Simulation summary

PbHf3O8 (P2) by HSE06 => magnetic moment per atom 0.00 μ_B/atom
pyrochlore F₃Fe by r2SCAN+U => magnetic moment per atom 0.00 μ_B/atom